[rev-vdW-DF2 on r2SCAN+rVV10 geometries] a-SiCN:H with 21 at.% H (modeled as Si46N32C26H28), reaction Si-C + HCl → Si-Cl + H-C of one molecule with one Si-C bond, cleavage of one 1.94 Å bond chosen for a low-lying transition state, between an attacked Si bonded to 2 N and 2 C and a leaving C bonded to 4 Si at 85°, 91° and 134° to the cleaved bond (remark: barely checked against measurements; the glass is a bond-switching model; this glass's gap and easiest reactions may be those of defects; probably about 0.2 eV too low, to judge by coupled cluster on molecules; the highest of 2 saddles; a higher saddle may lie on the way): transition-state energy (relative to the free gas and the empty glass) = 0.74 eV, activation barrier (from the molecule's lowest state beside the bond) = 1.32 eV
[r2SCAN+rVV10] (110)-oriented silicon in which every top surface atom carries one H atom, etch step (*Si)(*SiH)2Si• + FNO(g) → (*Si)(*SiH)2SiF + NO(g) (the dangling bond taking F from FNO), lateral cell size: 1.25 nm² (remark: this method missed its lab check on barriers; other bonds change too; semilocal DFT tends to lower or remove radicals' barriers): transition-state energy (relative to the separated reactants) = -1.17 eV
[r2SCAN on r2SCAN+rVV10 geometries] amorphous-phase GeSe2, reaction Ge-Se + NH3 → Ge-NH2 + H-Se of one molecule with one Ge-Se bond, for one 2.37 Å Ge–Se bond chosen for its low-energy transition state, attacked Ge coordinated by 4 Se, leaving Se by 2 Ge, Ge–Se–Ge angle 101° (remark: barely checked against measurements; a learned potential made the glass; probably about 0.2 eV too low, to judge by coupled cluster on molecules; a higher saddle may lie on the way): transition-state energy (relative to the free gas and the empty glass) = 0.56 eV, activation barrier (from the molecule's lowest state beside the bond) = 0.74 eV
[rev-vdW-DF2 on r2SCAN+rVV10 geometries] amorphous-phase Y2Si2O7, reaction Y-O + NH3 → Y-NH2 + H-O of one molecule with one Y-O bond, single representative site, r(Y–O) = 2.37 Å, 7 O on the attacked Y, 1 Si + 2 Y on the leaving O, angles to the bond 87°/129° (remark: barely checked against measurements; a learned potential made the glass; other bonds change too; probably about 0.2 eV too low, to judge by coupled cluster on molecules; the search is unsure in glasses with a metal; the attacked bond doesn't fully break): transition-state energy (relative to the free gas and the empty glass) = 2.68 eV, activation barrier (from the molecule's lowest state beside the bond) = 0.81 eV
[rev-vdW-DF2 on r2SCAN+rVV10 geometries] amorphous-phase Si4O5N2, reaction Si-N + HCl → Si-Cl + H-N of one molecule with one Si-N bond, cleavage of one typical 1.71 Å bond between the attacked Si (bonded to 1 O, 3 N) and N (bonded to 3 Si, at 113° and 119° to the cleaved bond) (remark: barely checked against measurements; a learned potential made the glass; probably about 0.2 eV too low, to judge by coupled cluster on molecules; the highest of 2 saddles; the attacked bond doesn't fully break): transition-state energy (relative to the free gas and the empty glass) = 1.39 eV, activation barrier (from the molecule's lowest state beside the bond) = 1.21 eV
[rev-vdW-DF2 on r2SCAN+rVV10 geometries] hydrogenated amorphous silicon, with 10% H (modelled as H12Si108), reaction Si-H + CH3OH → Si-OCH3 + H2 of one molecule with one Si-H bond, lowest found in a search over such bonds (remark: barely checked against measurements; a learned potential made the glass; some cells of the glass have a lower form; probably about 0.2 eV too low, to judge by coupled cluster on molecules): transition-state energy (relative to the free gas and the empty glass) = 1.13 eV
[r2SCAN on r2SCAN+rVV10 geometries] low-density amorphous SiO2, reaction Si-O + NH3 → Si-NH2 + H-O of one molecule with one Si-O bond, for one 1.63 Å Si–O bond chosen for its low-energy transition state, attacked Si coordinated by 4 O, leaving O by 2 Si, Si–O–Si angle 125° (remark: barely checked against measurements; the glass is a bond-switching model; probably about 0.2 eV too low, to judge by coupled cluster on molecules): transition-state energy (relative to the free gas and the empty glass) = 0.83 eV, activation barrier (from the molecule's lowest state beside the bond) = 1.48 eV
[r2SCAN on r2SCAN+rVV10 geometries] hydrogenated amorphous carbon (a-C:H) with 36% H (modelled as C96H54), reaction C=C + HBr → C(Br)-CH of one molecule with one C=C bond, at one 1.34 Å bond picked for a low transition state, with the attacked C bonded to 3 C, and the double bond's other C to 1 H and 2 C at angles of 119° and 126° to the bond (remark: barely checked against measurements; the glass is a bond-switching model; probably about 0.2 eV too low, to judge by coupled cluster on molecules): transition-state energy (relative to the free gas and the empty glass) = 0.81 eV
[PBE0-D3(BJ) on r2SCAN+rVV10 geometries] amorphous-phase Ta3N5, reaction Ta-N + NH3 → Ta-NH2 + H-N of one molecule with one Ta-N bond, for a single typical 2.06 Å bond, target Ta 5-fold coordinated by N, leaving N 4-fold by Ta at 100°, 112° and 134° to the bond (remark: barely checked against measurements; a learned potential made the glass; other bonds change too; probably about 0.2 eV too low, to judge by coupled cluster on molecules; the search is unsure in glasses with a metal; the attacked bond doesn't fully break): transition-state energy (relative to the free gas and the empty glass) = 2.10 eV